Within LC-ωPBE, a threefold-coordinated Si atom bonded to two Si and one O near the interface in HfO2 on Si(001) with a nitrided SiO2 interlayer (0.4 Å into the Si from interface 4, the lower (001) face of Si against SiO2, total charge 0, reaction: Si• + H2 → Si-H + H) (remark: one path at one site in one model; the released atom ends up bonded, not free; the same calculation in HSE06 missed its lab check) is found to have an energy of the reaction-path starting point relative to the neutral dangling bond and H2 at infinite separation of 0.03 eV and a reaction energy ΔE_r with non-interacting reactants and non-interacting products of 0.77 eV.
a threefold-coordinated N with a dangling bond (bonded to two Si and one Ga) near Si3N4/Al0.25Ga0.75N interfaces on polar Al0.25Ga0.75N faces (1.1 Å into the amorphous Si3N4 from interface 1, the metal face, (0001), of Al0.25Ga0.75N against Si3N4, total charge 0, reaction: N• + H2 → N-H + H) was studied in RPBE (remark: one path at one site in one model; the released atom ends up bonded, not free; not checked against measurements), where its energy of the reaction-path starting point relative to the neutral dangling bond and H2 at infinite separation equals 2.19 eV, its final-state energy on the reaction path, measured from the unreacted neutral dangling bond and isolated H2 equals 0.54 eV and its reaction energy ΔE_r with non-interacting reactants and non-interacting products equals 0.86 eV.
a Si dangling bond back-bonded to three C atoms near the SiO2/4H-SiC(11-20) interface (0.8 Å into the 4H-SiC from interface 2, total charge 0, reaction: Si• + H2 → Si-H + H) was studied in HISS (remark: one path at one site in one model; the H2 is bound to the site; the same calculation in HSE06 missed its lab check), where its energy of the reaction-path starting point relative to the neutral dangling bond and H2 at infinite separation equals 1.19 eV, its apparent reaction barrier measured from the isolated neutral dangling bond and gaseous H2 equals 1.30 eV, its final-state energy on the reaction path, measured from the unreacted neutral dangling bond and isolated H2 equals 1.20 eV and its reaction energy ΔE_r with non-interacting reactants and non-interacting products equals 0.77 eV.
an N dangling bond (backed by three Ga) near the interface of Si3N4 on the polar faces of GaN (0.9 Å into the GaN from interface 2, the N face, (000-1), of GaN against Si3N4, total charge 0, reaction: N• + H2 → N-H + H) was studied in r2SCAN+rVV10 (remark: one path at one site in one model; the released atom ends up bonded, not free; an end point may not be fully relaxed; not checked against measurements), where its energy of the reaction-path starting point relative to the neutral dangling bond and H2 at infinite separation equals -0.02 eV, its apparent reaction barrier measured from the isolated neutral dangling bond and gaseous H2 equals 0.24 eV, its final-state energy on the reaction path, measured from the unreacted neutral dangling bond and isolated H2 equals -0.62 eV and its reaction energy ΔE_r with non-interacting reactants and non-interacting products equals -0.21 eV.
Within RPBE, Si_2O≡Si dangling bond near the Si(001)/SiO2 interface (1.2 Å into the Si from interface 1, total charge 0, reaction: Si• + H2 → Si-H + H) (remark: one path at one site in one model; the released atom ends up bonded, not free; the same calculation in HSE06 missed its lab check) is found to have an energy of the reaction-path starting point relative to the neutral dangling bond and H2 at infinite separation of 0.35 eV, an apparent reaction barrier measured from the isolated neutral dangling bond and gaseous H2 of 1.27 eV, a final-state energy on the reaction path, measured from the unreacted neutral dangling bond and isolated H2 of 0.13 eV and a reaction energy ΔE_r with non-interacting reactants and non-interacting products of 1.11 eV.
Within LC-ωPBE, the Si dangling bond with one back bond each to Ge, O and Si near the SiO2/Si0.5Ge0.5(001) interface (Si0.5Ge0.5 strained to Si) (0.7 Å into the Si0.5Ge0.5 from interface 2, total charge 0, reaction: Si• + H2 → Si-H + H) (remark: one path at one site in one model; the released atom ends up bonded, not free; the same calculation in HSE06 missed its lab check) is found to have an energy of the reaction-path starting point relative to the neutral dangling bond and H2 at infinite separation of 0.57 eV, an apparent reaction barrier measured from the isolated neutral dangling bond and gaseous H2 of 1.33 eV and a reaction energy ΔE_r with non-interacting reactants and non-interacting products of 1.10 eV.
a Si dangling bond (backed by two Si and one O) near the interface of SiO2 on Si0.75Ge0.25(001) strained to Si (0.7 Å into the Si0.75Ge0.25 from interface 2, total charge 0, reaction: Si• + H2 → Si-H + H) was studied in DFT-HSE06 (remark: one path at one site in one model; the released atom ends up bonded, not free; this method missed its lab check), where its energy of the reaction-path starting point relative to the neutral dangling bond and H2 at infinite separation equals 0.59 eV, its apparent reaction barrier measured from the isolated neutral dangling bond and gaseous H2 equals 1.06 eV, its final-state energy on the reaction path, measured from the unreacted neutral dangling bond and isolated H2 equals 0.58 eV and its reaction energy ΔE_r with non-interacting reactants and non-interacting products equals 1.20 eV.
an N dangling bond with three Ga back bonds close to the interface of SiO$_{2}$ on (1$\bar{1}$00) GaN (0.7 Å into the GaN from interface 2, total charge 0, reaction: N• + H2 → N-H + H) was studied in DFT-r2SCAN (remark: one path at one site in one model; not checked against measurements), where its energy of the reaction-path starting point relative to the neutral dangling bond and H2 at infinite separation equals -0.04 eV, its apparent reaction barrier measured from the isolated neutral dangling bond and gaseous H2 equals 0.16 eV, its final-state energy on the reaction path, measured from the unreacted neutral dangling bond and isolated H2 equals -0.36 eV and its reaction energy ΔE_r with non-interacting reactants and non-interacting products equals -0.27 eV.
Within HISS, a near-interface Ge dangling bond with three Ge back-bonds at GeO2/Ge(001) (1.5 Å into the Ge from interface 2, total charge 0, reaction: Ge• + H2 → Ge-H + H) (remark: one path at one site in one model; the released atom ends up bonded, not free; not checked against measurements) is found to have an energy of the reaction-path starting point relative to the neutral dangling bond and H2 at infinite separation of 0.30 eV and a reaction energy ΔE_r with non-interacting reactants and non-interacting products of 1.58 eV.